ScB5N6 (space group P-6m2) by PBE+D3(BJ) → average volume per atom 10.1 A^3/atom